Computed values

At the DFT (PBEsol) level, PdPt₃Te₅Se₃ (R3) shows a mixing energy relative to PdPt₃Se₈ and PdPt₃Te₈ in the R3̄ structure of 5.526 meV/atom, a Hill-averaged Poisson ratio of 0.366, a vL (polycrystal) of 3.925 km s⁻¹, an aggregate shear-wave velocity VS of 1.807 km s⁻¹ and a θD from the mean sound velocity of 216.2 K.